First-principles data

crystal	case	theory	remark	min E_seg vs. substitutional solute in bulk Au (E_seg < 0: segregation favored) [eV]
F segregant at the Σ11 (113)[1-10] STGB in fcc Au	one segregated atom for every 0.71 nm² of boundary	RPBE	the same calculation in r2SCAN missed its lab check	-0.16